First-principles data

We ran hybrid DFT (HSE06) on an O substitutional on N (O_{N}) in c-BN and found that its transition level above valence band (+1/-1) is 5.41 eV and its transition level below conduction band (+1/-1) is 0.38 eV.

When a (121) slab of Li4NbO4 (space group I4/m) (Li termination above 2 O) is calculated with DFT (r2SCAN), the work function is 1.74 eV.